Zn2GeSiBiSb3 (P1, #1) was studied in HSE06, where its volume per atom equals 28.8 Å³/atom.
ScMnAu4 (P4/mmm) was studied in LDA, where its DOS within ~0.4 eV of E_F equals 0.388 states/eV per atom, its DOS spin polarization near E_F equals 0.95 % and its maximum site-projected spin moment equals 3.848 μ_B.
ZrTaNb2 (Fm-3m) was studied in TM, where its heat of formation equals 0.08 eV/atom.
AlB3N4 (P-4m2, #115) was studied in GW (G₀W₀@HSE06), where its theoretical band-gap energy equals 5.18 eV.
Within PET-MAD-S 1.6 (machine-learned potential), Nb2Ni3Co (R-3m, #166) (at 7.5 GPa) is found to have a frequency of the lowest Γ-point optical mode (negative values denote imaginary frequencies) of 35.23 cm^-1.
Within rev-vdW-DF2, In2Ga2AlSb5 (R3m, #160) is found to have a heat of formation of -0.09 eV/atom.
Within PBEsol, MgSc2HfO6 (R-3, #148) (remark: doubtful) is found to have a m_e* of 2.96 mₑ.
Within HSE06, W2Co3Al (Cmmm, #65) (-3.6% biaxial strain in the (001) plane, other dimensions held) (remark: without LO-TO splitting) is found to have an ω_max(Γ) of 517 cm^-1.
ordered Mg0.25Zn0.75Te (P-43m, #215) was studied in PBEsol (remark: without LO-TO splitting), where its ω_max(Γ) equals 265 cm^-1.
Within PBEsol, MgSnAsP (I212121) (remark: without LO-TO splitting) is found to have an ω_max(Γ) of 337 cm^-1.
MgLu3O (Pm-3m, #221) was studied in HSE06, where its volume per atom equals 21.1 Å³/atom.
Within PET-OMat-S (machine-learned potential), In4Bi (P-3m1, #164) is found to have a volume per atom of 28.9 Å³/atom.